When Ga on Si's site next to N on O's site in alpha-quartz SiO2 (space group P3221) (charge -1, spin 1/2, about C1 symmetry, nucleus: O with 1 Si at 1.57 Å and 1 Ga at 1.81 Å, 2.96 Å from the atom with the most spin) is calculated with HSE, the smallest-magnitude principal value of the ¹⁷O hyperfine tensor is -4.44 MHz, the ¹⁷O A-tensor eigenvalue of intermediate magnitude is -4.45 MHz, the ¹⁷O A-tensor eigenvalue of largest magnitude is -11.3 MHz and the core correction A1c to the ¹⁷O Fermi-contact hyperfine coupling is 1.55 MHz.
When an Y dopant on an Al site (Y(Al)) in alpha-Al2O3 (charge +1, spin 1/2, about C1 symmetry, nucleus: O with 4 Al at 1.84 to 1.98 Å, 2.71 Å from the atom with the most spin) is calculated with HSE, the smallest-magnitude principal value of the ¹⁷O hyperfine tensor is 1.94 MHz, the ¹⁷O A-tensor eigenvalue of intermediate magnitude is 1.95 MHz, the ¹⁷O A-tensor eigenvalue of largest magnitude is -13.9 MHz and the core correction A1c to the ¹⁷O Fermi-contact hyperfine coupling is 4.15 MHz.
When a Mo dopant on a Hf site (Mo(Hf)) in baddeleyite-type HfO2 (charge 0, spin 1, about C1 symmetry, nucleus: O with 1 Mo at 2.13 Å and 3 Hf at 2.14 to 2.25 Å, 2.13 Å from the atom with the most spin) is calculated with HSE, the smallest-magnitude principal value of the ¹⁷O hyperfine tensor is 0.21 MHz, the ¹⁷O A-tensor eigenvalue of intermediate magnitude is 4.18 MHz, the ¹⁷O A-tensor eigenvalue of largest magnitude is -4.97 MHz and the core correction A1c to the ¹⁷O Fermi-contact hyperfine coupling is 1.07 MHz.
We ran HSE on a Ga-on-Zn antisite defect adjacent to a native O interstitial (Ga(Zn)–O(i)) in ZnGaInO4 (space group P2/m) (Ga and Zn ordered in rows, charge 0, spin 1/2, about C1 symmetry, nucleus: O with 2 Ga at 1.81 to 1.91 Å and 1 Zn at 2.13 Å, 2.09 Å from the atom with the most spin) (remark: this charge is never the stable one) and found that its smallest-magnitude principal value of the ¹⁷O hyperfine tensor is -23.5 MHz, its ¹⁷O A-tensor eigenvalue of intermediate magnitude is -23.7 MHz, its ¹⁷O A-tensor eigenvalue of largest magnitude is -218 MHz and its core correction A1c to the ¹⁷O Fermi-contact hyperfine coupling is 55.4 MHz.